First-principles data

LiAg7 (Fm-3m) by PBEsol, Reuss's bound at 300 K -> Reuss lower bound on the bulk modulus at room temperature from GGA-PBEsol 94 GPa
Ba$_5$CaC$_{12}$O$_{12}$N$_{12}$ (#148) by r2SCAN+rVV10 -> dn_avg/dP 12.36 10⁻³ per GPa, maximum stress-optic constant C 24 per TPa, maximum M$_2$ (longitudinal acoustic mode) 8.47 10⁻¹⁵ s³/kg, max. Brillouin FOM (n⁷p²/ρv) 290.5 10⁻⁹ m² s/kg